1. EtOH adsorbed on bare Ru(0001), coverage 0.99 per nm², intact: rev-vdW-DF2 shortest O(adsorbate)-Ru(surface) bond length 2.27 angstrom